Crystal, Case, Theory, Result
gaseous Co(SiH3)(CO)2⁺, "doublet, rearranged, cation of: dicarbonyl(silyl)cobalt", ωB97X-D3(BJ), R_Co–Si 2.162 Å; minimum Co-C distance 1.847 Å
gaseous Co(SiCl3)(CO)4⁺, "doublet, cation of: tetracarbonyl(trichlorosilyl)cobalt", ωB97X-D3(BJ), R_Co–Si 2.314 Å; shortest centre–ligand Co–C bond distance 1.892 Å; maximum centre-to-ligand Co–C distance 1.941 Å; minimum C-Co-C angle 96 °; largest carbon–cobalt–carbon bond angle 154 °; minimum C-Co-Si angle 83 °